DFT results

With HSE06, we obtain for an N dangling bond (backed by two Si and one Ga) with Se in place of the N near the interface of Si3N4 on the polar faces of GaN (1.4 Å into the amorphous Si3N4 from interface 1, the Ga face, (0001), of GaN against Si3N4) (remark: one site in one model; shallow levels aren't counted) a stable charge state for E_F from E_V to E_C in GaN of 0.00 e.
Calculations on an N dangling bond (backed by three Ga) with added OH near the interface of Al2O3 on GaN(0001) (1.3 Å into the GaN from interface 2, the N face, (000-1), of GaN against Al2O3) with r2SCAN (remark: one site in one model; shallow levels aren't counted; a lower structure may be missing; its depth differs with its charge) yield a stable charge state for E_F from E_V to E_C in GaN of 0.00 e.